calcium zirconium iridium silicide (CaZrIr4Si4) [P4/mmm], Al_Si (site 2 of 2), substitution level 1/16
functional: r2SCAN
substitutional energy: 0.51 eV

tantalum boride (Ta3B2) [P4/mbm], Se_B, substitution level 1/12
functional: r2SCAN
substitutional energy: 2.36 eV

thiogallate-type Al2CdS4, Ge_Al (site 2 of 2), substitution level 1/10
functional: SevenNet-0+D3(BJ) (machine-learned potential)
substitutional energy: 2.06 eV

niobium gallium carbide (Nb3Ga2C) [P4132], W_Nb, substitution level 1/12
functional: HSE06
remark: doubtful: it includes the strain energy of another functional's geometry
substitutional energy: 1.39 eV

CaCo5 [P6/mmm], Hf substituting for Ca, 1 in 6
functional: SevenNet-l3i5 (machine-learned potential)
substitutional energy: -1.11 eV

L12 Cu3Pd, As_Cu, substitution level 1/24
functional: HSE06
remark: doubtful: it includes the strain energy of another functional's geometry
substitutional energy: -0.71 eV

Hf-Zr-Pd compound HfZr2Pd [P4/mmm], Cu_Pd, substitution level 1/8
functional: HSE06
remark: doubtful: it includes the strain energy of another functional's geometry
substitutional energy: 1.23 eV

neptunium silicide (NpSi2) [C2/c], Nb_Np, substitution level 1/8
functional: MACE-MPA-0 (machine-learned potential)
substitutional energy: 1.16 eV

cadmium zinc oxide (Cd2Zn3O5) [Imm2], Al_Zn (site 1 of 2), substitution level 1/9
functional: N12
remark: doubtful: it includes the strain energy of another functional's geometry
substitutional energy: -3.29 eV

strontium aluminum niobium oxide (Sr2AlNbO6) [Fm-3m], Ga_Al, substitution level 1/4
functional: HSE06
remark: doubtful: it includes the strain energy of another functional's geometry
substitutional energy: 3.22 eV

InGa4As2Sb3 [Cm], P substituting for Sb (next to 4 Ga), 1 in 9
functional: r2SCAN+D4
substitutional energy: -0.34 eV

A15 Nb3Ge [Pm-3n], Ni substituting for Ge, 1 in 8
functional: SevenNet-l3i5 (machine-learned potential)
substitutional energy: 0.64 eV